Computed values

## Q³ α-cristobalite SiO2(101) surface (4.9 SiOH nm⁻²), band of the rock of NH2 bonded to Hf and N (mixed with the twist of NH2 bonded to Hf and N; one mode per cell) at the reacting site after the step O-HfCl3* + N2H4 → O-HfCl2(NHNH2)* + HCl (earlier: HfCl4 binds at O-H and loses Cl as HCl), 1.6 nm² cell
r²SCAN+rVV10 results
remark: the product may have lower forms
weight of the assigned motion in the band: 58 %

## Si0.5Ge0.5(100)-(2×1) at 1 ML H coverage (one H on each dimer atom), band of the torsion of CH3 bonded to N (mixed with the skeletal bend at Hf bonded to three N and Si; motion of the slab's own bonds; 4 modes per cell) at the reacting site after the step Si-H* + Hf(NMe2)4 → Si-Hf(NMe2)3* + HNMe2, 1.2 nm² cell
r²SCAN+rVV10 results
remark: one random arrangement of the alloy; the product may have lower forms
weight of the assigned motion in the band: 47 %

## Si(001)-(2×1) surface covered with adsorbed chlorine, band of the symmetric Si-Cl stretch of Cl bonded to Si (mixed with the motion of the slab's own bonds; Si-Si stretch of Si bonded to three Cl and Si; one mode per cell) at the reacting site after the step SiCl2(g) + Cl* → SiCl3* (at a surface Si atom), 2.4 nm² cell
r²SCAN+rVV10 results
remark: the product may have lower forms; less sure, as it couples to atoms that were held
weight of the assigned motion in the band: 37 %

## AlN(10-10) with NH2 and H coadsorbed one per site on all first-layer Al and N atoms respectively, band of the rock of NH2 bonded to Al (mixed with the rock of CH3 bonded to Si; one mode per cell) at the reacting site after the step N-H* + SiMe3(NMe2) → N-SiMe3* + HNMe2, 0.9 nm² cell
r²SCAN+rVV10 results
remark: the product may have lower forms
weight of the assigned motion in the band: 38 %

## Ge(100)-(2×1), with one OH and one H on each dimer, and every OH on the same side of the row, band of the torsion of OH bonded to Ge (one mode per cell) at the reacting site after the step O-H* + HfCl4 → O-HfCl3* + HCl, 1.3 nm² cell
r²SCAN+rVV10 results
remark: the product may have lower forms
weight of the assigned motion in the band: 73 %

## β-Si3N4(0001) surface terminated with 6.0 NH2 and 6.0 NH per nm², band of the bend of NH bonded to two Si (the higher in wavenumber of 2 such; 2 modes per cell) at the reacting site after the step N-H* + SiMe2(NMe2)2 → N-SiMe(NMe2)2* + CH4, 1.5 nm² cell
r²SCAN+rVV10 results
remark: the product may have lower forms
weight of the assigned motion in the band: 73 %

## pristine Ru(0001), band of the wag of CH2 bonded to C and S (mixed with the rock of CH3 bonded to C; one mode per cell) at the reacting site after the step EtSH → SEt* + H* (EtSH dissociates at a bond to H), 1.0 nm² cell
r²SCAN+rVV10 results
remark: the product may have lower forms
weight of the assigned motion in the band: 70 %

## ZnS(110) (B3 structure) with a partially dissociated H2S layer (1:1 with surface Zn, one-third present as SH + H), band of the wag of SH2 bonded to Zn (mixed with the bend of SH bonded to Zn; rock of SH2 bonded to Zn; the higher in wavenumber of 2 such; one mode per cell), 1.2 nm² cell
r²SCAN+rVV10 results
weight of the assigned motion in the band: 50 %

## hydroxylated alpha-Al2O3 (0001) carrying 15.3 × 10¹⁴ bridging OH/cm², band of the bend of OH bonded to two Al (2 modes per cell) at the reacting site after the step O-H* + SiH2Cl2 → O-SiH2Cl* + HCl, 1.4 nm² cell
r²SCAN+rVV10 results
remark: the product may have lower forms; less sure, as it couples to atoms that were held
weight of the assigned motion in the band: 74 %

## hydroxylated m-HfO2(-111) (2.3 terminal OH and 2.3 μ-OH per nm²), band of the torsion of OH bonded to Hf (mixed with the Hf-O stretch of OH bonded to Hf; one mode per cell) at the reacting site before the step O-H* + SiMe2(NMe2)2 → O-SiMe2(NMe2)* + HNMe2, 1.3 nm² cell
r²SCAN+rVV10 results
weight of the assigned motion in the band: 64 %

## hydroxylated wurtzite ZnO(0001), with 5.6 bridging OH per nm², band of the skeletal bend at Mo bonded to Cl and four O (mixed with the Zn-O stretch of O bonded to Mo and Zn; the higher in wavenumber of 2 such; one mode per cell) at the reacting site after the step O-H* + MoO2Cl2 → O-MoO2Cl* + HCl, 1.1 nm² cell
r²SCAN+rVV10 results
remark: the slab has an unscreened polarization field; the product may have lower forms
weight of the assigned motion in the band: 49 %

## hydroxylated bixbyite In2O3(111), with 3.4 bridging OH per nm², band of the skeletal bend at Si bonded to three C and O (mixed with the skeletal bend at In bonded to six O; antisymmetric In-O stretch of O bonded to two In and Si; the higher in wavenumber of 2 such; one mode per cell) at the reacting site after the step O-H* + SiMe3(NMe2) → O-SiMe3* + HNMe2, 1.8 nm² cell
r²SCAN+rVV10 results
remark: noisy force constants; the product may have lower forms; less sure, as it couples to atoms that were held
weight of the assigned motion in the band: 45 %

## hydroxylated MgO(111), with 13.1 bridging OH per nm², band of the rock of CH3 bonded to Si (the 2nd highest in wavenumber of 3 such; 2 modes per cell) at the reacting site after the step O-H* + SiMe3(NMe2) → O-SiMe3* + HNMe2, 0.9 nm² cell
r²SCAN+rVV10 results
remark: the product may have lower forms
weight of the assigned motion in the band: 74 %

## otherwise H-terminated Si0.25Ge0.75(001)-(2×1), band of the rock of GeH3 bonded to Si (mixed with the motion of the slab's own bonds; 4 modes per cell) at the reacting site after the step Ge2H6(g) → GeH3* + GeH3* (at the two atoms of one dimer (bare Si and bare Si)), 2.5 nm² cell
r²SCAN+rVV10 results
remark: the product may have lower forms
weight of the assigned motion in the band: 66 %

## GaN(0001), with three Cl for every four top Ga atoms, band of the Ga-Cl stretch of Cl bonded to Ga (mixed with the motion of the slab's own bonds; 3 modes per cell), 1.0 nm² cell
r²SCAN+rVV10 results
remark: the slab has an unscreened polarization field; less sure, as it couples to atoms that were held
weight of the assigned motion in the band: 78 %

## hydroxylated tetragonal SrTiO3(001), SrO-ended, with 3.3 OH that bridge two Sr and 3.3 lattice OH per nm², band of the skeletal bend at OH bonded to two Sr and Ti (mixed with the skeletal bend at OH bonded to two Sr; 3 modes per cell), 1.2 nm² cell
r²SCAN+rVV10 results
remark: the real surface's full reconstruction is left out; less sure, as it couples to atoms that were held
weight of the assigned motion in the band: 67 %